Computed values

With DFT-r2SCAN, we obtain for orthorhombic Rh₂Si in #62 (structure type Co₂Si, b < a < c, shear plane (010), shear direction [001], all other σij = 0) a d(Rh–Rh) (most elongated Rh–Rh bond, shear strain γ = 14%) of 3.072 Å, a d(Rh–Rh) (most elongated Rh–Rh bond, shear strain γ = 17.5%) of 3.171 Å, a d(Rh–Rh) (most elongated Rh–Rh bond, shear strain γ = 21%) of 3.280 Å, a d(Rh–Rh) (most elongated Rh–Rh bond, shear strain γ = 24.5%) of 3.380 Å, a d(Rh–Rh) (most elongated Rh–Rh bond, shear strain γ = 28%) of 3.472 Å and a d(Rh–Rh) (most elongated Rh–Rh bond, shear strain γ = 31.5%) of 3.544 Å. Calculations on RhSi in P213 (B20 structure, in shear on (001) along [110], other stresses relaxed) with DFT-r2SCAN yield a d(Rh–Rh) (most elongated Rh–Rh bond, shear strain γ = 0%) of 2.891 Å, a d(Rh–Rh) (most elongated Rh–Rh bond, shear strain γ = 1.4%) of 2.908 Å, a d(Rh–Rh) (most elongated Rh–Rh bond, shear strain γ = 3.5%) of 2.935 Å, a d(Rh–Rh) (most elongated Rh–Rh bond, shear strain γ = 7%) of 2.984 Å, a d(Rh–Rh) (most elongated Rh–Rh bond, shear strain γ = 10.5%) of 3.042 Å and a d(Rh–Rh) (most elongated Rh–Rh bond, shear strain γ = 14%) of 3.110 Å. With DFT-r2SCAN, we obtain for cubic Rh in #225 (under [110] uniaxial compressive stress) a separation r(Rh–Rh) of the neighboring atoms pulled apart most under compression to 0% strain of 2.687 Å, a separation r(Rh–Rh) of the neighboring atoms pulled apart most under compression to 0.8% strain of 2.687 Å, a separation r(Rh–Rh) of the neighboring atoms pulled apart most under compression to 2% strain of 2.686 Å, a separation r(Rh–Rh) of the neighboring atoms pulled apart most under compression to 4% strain of 2.685 Å, a separation r(Rh–Rh) of the neighboring atoms pulled apart most under compression to 6% strain of 2.686 Å and a separation r(Rh–Rh) of the neighboring atoms pulled apart most under compression to 8% strain of 2.690 Å.